compound, symmetry, system, theory, result
orthorhombic Hf3 Ni2 Si4 Ti1, "Amm2, no. 38", -, MS-B86bl, N(E) within ~0.4 eV of E_F 0.427 states/eV per atom; mixing energy relative to Ti2NiSi2 and Hf2NiSi2 in the P4/mbm structure 0.517 meV atom⁻¹
tetragonal Ag1 As4 Ca2 Pd3, "P-4m2, no. 115", "neutral arsenic-on-calcium antisite (As_{Ca}), 40-atom supercell, referenced to the pure elements", PBEsol, formation enthalpy 3.7 eV